Calculated properties

1. near-interface oxygen vacancy in the a-Al₂O₃/ZnO(112̄0) stack, depth 2.3 Å in ZnO from interface 1, 4 Zn nearest neighbours: HSE06 (remark: one site in one model; a metastable level; this method missed its lab check) transition level above valence band of ZnO (+2/+1) 2.49 eV, transition level below conduction band of ZnO (+2/+1) 0.03 eV, transition level above valence band of amorphous Al2O3 (+2/+1) 2.24 eV, transition level below conduction band of amorphous Al2O3 (+2/+1) 3.20 eV, transition level above valence band of ZnO (+1/0) 1.96 eV, transition level below conduction band of ZnO (+1/0) 0.56 eV